Simulation summary

crystal	space group	case	functional	formation energy [eV/atom]	measured
ordered Hg0.5Cd0.5Te	R3m	-	DFT (r2SCAN)	-0.4	-
AuSi2	Pbca	-	rev-vdW-DF2	0.1	-
trifluoramine oxide (NOF3)	P21/c	-	r²SCAN+rVV10	-0.6	-
GePbSn2Te4	Cm	-	r²SCAN+rVV10	-0.3	-
MgSb2	I4122	-	DFT (r2SCAN)	-0.3	-
lead lutetium tantalate (Pb2LuTaO6)	R3	-	hybrid DFT (HSE06)	-2.4	-
Lu2O9W2	Cmce	-	r²SCANh	-2.9	-
Cu3K5O4	Cmcm	-	r²SCAN+U	-1.2	-
Mo2O6·H2O	Cm	-	DFT (r2SCAN)	-1.8	-
CsAlSe2	C2/c	-	DFT (r2SCAN)	-1.4	-
MnO12V5	Pm	-	r²SCAN+U	-2.4	-
Ba3Lu2O9Tm2	R3	-	DFT (r2SCAN)	-3.5	-
YSiF	Cmcm	-	vdW-DF-cx	-2.2	-
In4Ni3Pd	P-6m2	-	r²SCAN+rVV10	-0.3	-
AsLa3O12V2	C2/c	-	DFT (r2SCAN)	-3.0	-
HfO12W6	R-3	-	DFT (r2SCAN)	-2.1	-
B4YZr	P6/mmm	-	DFT (r2SCAN)	-0.9	-
CdGaSbTe	R3m	-	DFT (r2SCAN)	-0.4	-
BiPa	Fm-3m	treated as non-magnetic	DFT (r2SCAN)	-0.1	-
baddeleyite-type titanium dioxide	-	-	DFT (r2SCAN)	-3.3	TiO2 (rutile, P42/mnm): formation enthalpy -930 kJ/mol, or -3.2 eV/atom
GeKSb	Pnma	-	r²SCAN+rVV10	-0.3	-
Pb2Bi	P-3m1	-	optB86b-vdW	0.0	-
ordered Zr0.5Ti0.5RuRhAl	P-4m2	-	hybrid DFT (HSE06)	-1.2	-
Ge3N4Ra2Sr4	Ccce	-	DFT (r2SCAN)	-0.7	-